First-principles data

* clean (10-10) surface of AlN, C atom (bonded to 3 C and Ru; one of 2 alike) of intact adsorbed Ru(EtCp)2, coverage 0.59 per nm²: r²SCAN on r²SCAN+rVV10 geometries (remark: partly dissociated, with a bond stretched by over 18%) ground-state partial charge on C from Bader analysis -0.17 e, Bader charge on core-ionised C, counting the hole's positive charge -1.22 e, ΔN_Bader of the adsorbate (core-hole state minus ground state, overestimates charge transfer) 0.24
* Si₀.₅Ge₀.₅(100) with Si–OH and Ge–H on every dimer, alternating sides along the dimer row, C atom (bonded to 3 H and N; one of 8 alike) of intact adsorbed Hf(NMe2)4, coverage 0.82 per nm²: HSE06 ΔSCF on r²SCAN+rVV10 geometries (remark: its lab check passed, but had no case like this; one random arrangement of the alloy; at best metastable, as a reacted form is lower) C 1s binding energy (referenced to the vacuum level of the adsorbate-free surface, calibrated to one measured line) 290.43 eV
* V_N near the SiO₂/Al₀.₂₅Ga₀.₇₅N interface on the polar faces of Al₀.₂₅Ga₀.₇₅N, 3.2 Å into the Al0.25Ga0.75N from interface 2, the N face, (000-1), of Al0.25Ga0.75N against SiO2, at a site bonded to 2 Al + 2 Ga: HSE06 hybrid DFT (remark: one site in one model) total spin magnetic moment (q = -1) 0.00 μB, shortest Al–Ga separation across the vacancy, charge state -1 2.82 Å
* (101) face of α-cristobalite (SiO₂) bearing 4.9 single silanols (≡Si–OH) per square nanometre, reaction O-Si(OEt)3* + H2O2 → O-Si(OEt)2(OOH)* + EtOH (co-reactant's ligand exchange; following O-H* + Si(OEt)4 → O-Si(OEt)3* + EtOH; the grafted Si is bonded to one O of the surface), 1.63 nm² cell: transition-state theory on HSE06-D3(BJ)//r²SCAN+rVV10 with a ωB97M-V cluster correction (remark: r2SCAN+rVV10 missed its lab check on barriers; a lower path may exist; this method's largest rise lies between other states) log10 reaction rate (s⁻¹ per free site, from the gas, 1 Torr, 100 °C) -7.1, log10 reaction rate (s⁻¹ per free site, from the gas, 1 Torr, 200 °C) -5.4, log10 reaction rate (s⁻¹ per free site, from the gas, 1 Torr, 300 °C) -4.3, log10 reaction rate (s⁻¹ per free site, from the gas, 1 Torr, 400 °C) -3.4, decadic logarithm of the unimolecular rate constant (s⁻¹) for reaction of the adsorbed complex at 100 °C -3.5, decadic logarithm of the unimolecular rate constant (s⁻¹) for reaction of the adsorbed complex at 200 °C -0.2
* bare Rh(111), Al atom (in C2H6Al; bonded to 2 C, and to 3 Rh of the surface) of the adsorbed product of the step AlMe3 → AlMe2* + Me*, coverage 1.01 per nm²: RPBE ΔSCF on r²SCAN+rVV10 geometries (remark: not checked against measurements; the product may have lower forms) core-level Al 2p3/2 binding-energy shift (relative to Al bonded to 3 C in gaseous AlMe3, after adding the adsorbate-free surface's work function) -1.71 eV
* otherwise adsorbate-free GaAs(110) surface, reaction SH* → S* + H* (decomposition of an adsorbed fragment; the group's H moves to a surface As atom that is bonded to its site) at two bonded surface atoms (Ga-SH and As-H), 1.35 nm² cell: r²SCAN+rVV10 (remark: not checked against measurements) ΔE_rxn 1.25 eV, ΔE to the best-site product found 0.78 eV
* a-HfO₂ with OH coverage of 6.7 nm⁻², C atom (bonded to 3 H and C) of intact adsorbed HNEtMe, coverage 0.84 per nm²: r²SCAN ΔSCF on r²SCAN+rVV10 geometries (remark: not checked against measurements; one small patch, and a learned potential made the glass) core-level C 1s binding-energy shift (relative to C bonded to 3 H and C in gaseous HNEtMe) -0.86 eV, initial-state part of the C 1s shift (relative to C bonded to 3 H and C in gaseous HNEtMe) 0.32 eV, final-state (screening) part of the C 1s shift (relative to C bonded to 3 H and C in gaseous HNEtMe) -1.18 eV
* hydroxylated α-Al2O3(1-102), with 4.1 terminal OH and 4.1 bridging OH per nm², ordered monolayer of the aminosilane C10H17NSi (O-H* + R-SiMe2(NMe2) → O-SiMe2R* + HNMe2, R = phenyl): rev-vdW-DF2 (remark: not checked against measurements; a small difference, which magnifies errors) differential reaction energy per molecule from 2.05 to 2.74 molecules/nm² (negative = favorable) -0.4 eV